Simulation summary

MnCo4Ge6 (space group I-42m, tetragonal); r²SCAN; calculated band gap 0.00 eV
Ge2ClF4 (space group P1); r²SCAN; Ge–F nearest-neighbor distance 1.76 Å; Ge–Cl nearest-neighbor distance 2.30 Å
Ba2Pd4AlSn (space group P-3m1); r²SCAN; ε′(633 nm) -1.8; imaginary part of the dielectric constant at a wavelength of 633 nm 7.1
Ag6GaSb (space group P4/mmm, tetragonal); r²SCAN; bulk elastic modulus 92 GPa
C16H22N8O (space group C2); r2SCAN+rVV10; energy separation between the two highest valence bands 0.03 eV
Ba2NiCuP2 (space group P-6m2, hexagonal); r²SCAN; occupation n_5p per Ba atom 6.0; centroid of the occupied Ba 5p PDOS (E_F = 0) -13.40 eV; occupation n_3d per Ni atom 9.0; centroid of the occupied Ni 3d PDOS (E_F = 0) -1.38 eV; occupation n_3d per Cu atom 9.7; centroid of the occupied Cu 3d PDOS (E_F = 0) -2.95 eV
RhCu2Zn6 (space group C2/m, monoclinic); r²SCAN; elastic tensor component C46 5.7 GPa
Fe2(PO4)3 (space group R-3c, rhombohedral); r2SCAN+U; g(E_F) 0.17 per eV per atom
Ac2NiNpO8 (space group P-1, triclinic); r2SCAN+U; Ni–O nearest-neighbor distance 1.78 Å; Np–O nearest-neighbor distance 1.89 Å; Ac–O nearest-neighbor distance 2.47 Å
Hf2NbB2 (space group P4/mbm, tetragonal); r²SCAN; average Bader volume of Hf 13.3 Å3; average Bader volume of Nb 17.0 Å3; average Bader volume of B 12.9 Å3
Fe2PtAl (space group P4/mmm, tetragonal); r²SCAN; Fe-site μ_spin magnitude (incl. SOC) 2.87 μB; net spin magnetisation including spin-orbit coupling 5.46 μB per formula unit
Y4Rh3Zn (space group Pmmm, orthorhombic); r²SCAN; unscreened Drude plasma frequency ħω_p 4.48 eV; minimum unscreened plasma energy over polarizations 4.07 eV; lowest bulk plasmon energy 11.29 eV; LSPR quality factor −ε′/ε″ (λ = 633 nm) 0.60; solar energy absorption of an opaque layer 40 %; daylight transmittance of a 10 nm film 44 %